DFT results

At the DFT-PBEsol level, LiBiTi2O6 in R3, No. 146 shows an atomic volume of 11.3 Å³ per atom.
At the MACE-MPA-0 (machine-learned potential) level, wurtzite AlP (under biaxial strain of +1% in the (0001) plane) (remark: without LO-TO splitting) shows a top zone-centre optical mode of 393 1/cm.